Simulation summary

| Crystal | Symmetry | Case | Functional | Remark | Result |
|---|---|---|---|---|---|
| the reaction TiCpCl3* → TiCl3* + (Cp)* on Si-terminated C54-TiSi2(111) precovered with 7.3 CH3 per nm² | - | 1.36 nm² cell | rev-vdW-DF2 | this method missed its lab check on clean surfaces' barriers; the surface itself rearranges; the layer rearranges into a lower form than its reference; counts from the reactant's rearranged layer; the top may be too high, as its layer is in a higher form than the reactant's; may include a further rebuilding of the surface; only an estimate, as no saddle converged | activation barrier relative to the adsorbed reactant 3.09 eV |
| Re | P63/mmc, #194 | vacancy-assisted manganese migration, on Re's site, paired with a vacancy of Re | r²SCAN | not checked against measurements | migration barrier in all three dimensions 1.66 eV; maximum saddle-point energy of the dopant-moving jumps, with the lowest dopant–vacancy pair as zero 1.17 eV; solute–vacancy binding enthalpy at 0 K (positive when the pair is bound) 0.12 eV |
| the aqueous cleavage of the Ge-N bond of GeF3-NHGe(OH)3 (a cluster model of the oxidised surface of a nitride of Ge) by acid hydrolysis with H3O⁺ | - | 3 further explicit waters, etchant at 1 mol/L, associative path | ωB97M-V/C-PCM//B3LYP-D4 | this method missed its lab check; probably too high, as the hydronium must stay beside the bond | ΔG for forming the fourth intermediate, an adduct, from the isolated reactants at 25 °C -26.9 kJ/mol; Gibbs energy at 25 °C of the fifth transition state, in which the germanium–nitrogen bond breaks, measured from the separate reactants 23.2 kJ/mol; product-complex free energy at 25 °C, referenced to the free reactants -18.4 kJ/mol |
| the reaction cyclo[CCH2CHCHCHCHCH2CH]* → cyclo[CCCH2CHCHCHCHCH2]* + H* on Al/Cu-terminated θ-CuAl2(101) | - | - | harmonic transition-state theory on rev-vdW-DF2 | this method missed its lab check on barriers | log10 of the reverse rate constant in s⁻¹ at 300 °C, per site at unit coverages 5.5 |